Compound	Symmetry	System	Functional	Result
rocksalt BaSe	-	pressure: 1.5 GPa	WC	electron band mass 0.38 m_0
Ga2Y	P6/mmm	pressure: 2 GPa	r2SCAN	volumetric change -2.361 %